CsPbF3 (space group Ima2) by r2SCAN+rVV10 -> density ρ 6.29 g/cc, formation energy with respect to competing phases 39 meV/atom, cohesive energy per atom 4.02 eV atom⁻¹; vs experiment: CsPbF3 (Pm-3m): density 6 g/cm³
FeCoNi2 (space group P4/mmm, no. 123) by DFT (r2SCAN) -> maximum local magnetic moment 3.05 μ_B, saturation magnetization 1.60 T, magnitude of the spin polarization at the Fermi level 54 %, magnetic energy difference ΔE = E_other − EFM (lowest-energy other order) 128 meV per magnetic atom
Na7Sr8Mg9 (space group R-3m, no. 166) by DFT (r2SCAN) -> cell volume per atom 36 Å3/atom
La8Al2W14O51 (space group P-3, no. 147) by DFT (r2SCAN) -> density ρ 7.73 g/cc, cohesive energy per atom 6.68 eV atom⁻¹, DOS at the Fermi level 0.154 per eV per atom
Ga4Al3Ge14P7 (space group Pmm2, no. 25) by DFT (r2SCAN) -> formation energy from the elements -0.3 eV atom⁻¹
MnFeAl2 (space group I4/mmm, no. 139) by DFT (r2SCAN) -> calculated VBM–CBM gap 0.0 eV
NaLi5P2 (space group P4/mmm, no. 123) by r2SCAN+rVV10 -> magnetic moment 0.0 μ_B/atom
Hf4TeO11 (space group P-1, no. 2), temperature: 300 by Boltzmann equation in PET-MAD, on a structure that the potential relaxed and DFT didn't -> average phonon thermal conductivity at 300 K from Boltzmann transport with an ML potential 4.49 W m⁻¹ K⁻¹, κL along the highest-κL direction (BTE, MLIP, 300 K) 7.33 W m⁻¹ K⁻¹, smallest principal value of the MLIP-based BTE lattice thermal conductivity tensor at 300 K 2.78 W m⁻¹ K⁻¹, lattice thermal conductivity anisotropy ratio κ_max/κ_min at 300 K (BTE, machine-learned potential) 2.64, directionally averaged lattice thermal conductivity κL of the isotopically pure crystal at 300 K from the phonon BTE with an ML potential 4.50 W m⁻¹ K⁻¹, MLIP-BTE average phonon linewidth normalized by frequency at 300 K 2.28 %
MgNiP2O7 (space group P21, no. 4) by r2SCAN+U -> density ρ 3.31 g/cc, formation energy with respect to competing phases 43 meV/atom
Mg2AlF7 (40-1) (space group C2/m, no. 12) by DFT (r2SCAN) -> surface energy γ 0.4 J/m²
CsCuScTe3 (010) (space group Cmcm, no. 63) by r2SCAN+rVV10 -> surface energy γ 0.3 J/m²
ZnInAlO4 (space group Cmcm) by Boltzmann equation in r2SCAN -> off-diagonal share of the lattice thermal conductivity at 300 K from r2SCAN Boltzmann transport 2.00 %, lattice thermal conductivity anisotropy ratio κ_max/κ_min at 300 K (BTE, r2SCAN) 1.45, κ_lat along the lowest-conductivity axis (T = 300 K, BTE, r²SCAN) 14.29 W m⁻¹ K⁻¹, mean relative phonon linewidth at 300 K (r2SCAN) 1.5 %, directionally averaged lattice thermal conductivity κL at 300 K from the r2SCAN phonon BTE 17.09 W m⁻¹ K⁻¹
PbSn2PoTe2 (space group Pnma, no. 62) by hybrid DFT (HSE06) -> calculated VBM–CBM gap 0.5 eV
Cu5Zn3FeS9 (space group P31m, no. 157) by DFT (r2SCAN) -> formation energy from the elements -0.5 eV atom⁻¹
In4GaN5 (space group P42/mnm, no. 136), gap: G0W0, wavelength: 193, period: 100, width: 30, height: 150 by Meep, on r2SCAN+rVV10 with the gap of G0W0 from r2SCAN -> extinction ratio of the wire grid at 193 nm 51.3 dB, WGP transmittance at 193 nm 28 %
Ti3W (space group Fm-3m), (331) surface by DFT (r2SCAN) -> surface energy γ 2.2 J/m²
InPaO3 (211) (space group Pm-3m, no. 221) by DFT (r2SCAN) -> surface energy γ 0.6 J/m²
AlBO3 (space group C2/c, no. 15) by DFT (r2SCAN) -> density ρ 3.81 g/cc, cohesive energy per atom 6.57 eV atom⁻¹
Na2B14P2O5N14H2 (space group P-1, no. 2) by hybrid DFT (HSE06) -> calculated VBM–CBM gap 5.7 eV
Ca4HfTi3Si4O20 (space group P-1, no. 2) by PBE0 (remark: without LO-TO splitting) -> highest phonon wavenumber at q = 0 (without LO–TO splitting) 1018 cm-1
CuSbTeSe (space group P63mc, no. 186) by hybrid DFT (HSE06) -> formation energy from the elements -0.2 eV atom⁻¹
VO2Cl (100) (space group Pnma, no. 62) by r2SCAN+rVV10 -> surface energy γ 0.1 J/m²
Ac2HPO2 (space group Cm, no. 8) by Meep, on r2SCAN+D4 with the gap of HSE06 -> extinction ratio of the wire grid at 193 nm 38.2 dB, WGP transmittance at 193 nm 18 %
CsRb2InAs2 (space group Ibam, no. 72) by r2SCAN+rVV10 -> formation energy from the elements -0.6 eV atom⁻¹
AgCuRh2O4 (space group P-6m2, no. 187) by r2SCAN+U -> cell volume per atom 12 Å3/atom
Sr2HgAs2 (011) (space group Cmc21, no. 36) by r2SCAN+rVV10 -> surface energy γ 0.8 J/m²
Zr2TaNb6Pb (space group P4/mmm, no. 123) by r2SCAN with the coupling to phonons -> r2SCAN Sommerfeld coefficient 66.92 mJ/(mol K²)
Re9Ir (space group Amm2, no. 38) by DFT (r2SCAN) -> formation energy from the elements -0.1 eV atom⁻¹
Mg3VS4 (space group R-3m) by r2SCAN+rVV10 -> cell volume per atom 17 Å3/atom
Nb3Mo2Tc3 (space group Pmmm) by DFT (r2SCAN) -> formation energy from the elements -0.3 eV atom⁻¹
Nb4VC5 (space group I4/m) by DFT (r2SCAN) -> calculated VBM–CBM gap 0.0 eV
Zr3Nb11N (space group P4/mmm, no. 123) by DFT (r2SCAN) -> cell volume per atom 18 Å3/atom